Simulation summary

Within DFT (LDA), NbIrCo (space group P63/mmc) (+2.4% uniaxial strain along [11-20]) is found to have a theoretical E$_{gap}$ of 0.0 eV. Within TM, B$_3$Al$_2$As$_4$Sb (space group R3m, no. 160) is found to have a theoretical minimum vertical band gap of 0.320 eV. Within PET-OMat-S (machine-learned potential), Ni$_3$RuGe$_2$ (space group P4mm, no. 99) is found to have a ΔE$_f$ of -0.2 eV atom⁻¹. TiSi$_3$C$_4$ (space group R3m, no. 160) was studied in AM05, where its volume per atom equals 11 Å3/atom.